DFT results

crystal, case, method, lowest Wiberg bond order from Sr to the ligand's carboxyl O, highest Wiberg bond order from Sr to the ligand's carboxyl O, lowest Wiberg bond order from Sr to water, highest Wiberg bond order from Sr to water
aqueous [Sr(C₄H₄O₆)(H₂O)₇] complex, "capped square antiprismatic, singlet, ligand bound by 2 carboxyl O, protonated at alcohol O ×2; ligand, in any protonation state: L-tartrate", ωB97M-V/SMD//B3LYP-D4 with no outer waters, 0.05, 0.06, 0.04, 0.05